First-principles data

Ag3Cu3Sn2 (Pmm2, #25) (under biaxial strain of -1.5% in the (001) plane) was studied in MACE-MPA-0 (machine-learned potential), where its atomic volume equals 17.0 A^3/atom.
Within PBE, W2Mo2GeSi7 (P4mm, #99) is found to have an atomic volume of 13.9 A^3/atom.